Formula, Symmetry, Functional, Remark, Mixing energy relative to ZrTaSi and TiTaSi in the P4/nmm structure [meV atom⁻¹]
Zr3TiTa4Si4, I4mm, optB88-vdW, doubtful: it includes the strain energy of another functional's geometry, 11.62